Calculated properties

| formula | symmetry | functional | result |
|---|---|---|---|
| CaBiO₂At | I4mm | r2SCAN meta-GGA | mean Bader effective charge QB of Ca 1.57 e; mean Bader effective charge QB of Bi 1.79 e; mean Bader effective charge QB of O -1.32 e; mean Bader effective charge QB of At -0.72 e |
| Hf₆RhZn₅ | Immm | r2SCAN meta-GGA | mean Bader effective charge QB of Hf 1.20 e; mean Bader effective charge QB of Rh -2.03 e; mean Bader effective charge QB of Zn -1.04 e |
| Ba2Mg6ZnIn | R-3m | r2SCAN meta-GGA | mean Bader effective charge QB of Ba 1.12 e; mean Bader effective charge QB of Mg 0.94 e; mean Bader effective charge QB of Zn -3.95 e; mean Bader effective charge QB of In -3.92 e |
| BaAgAuSn2 | I-4m2 | r2SCAN meta-GGA | mean Bader effective charge QB of Ba 1.30 e; mean Bader effective charge QB of Ag -0.34 e; mean Bader effective charge QB of Au -0.87 e; mean Bader effective charge QB of Sn -0.05 e |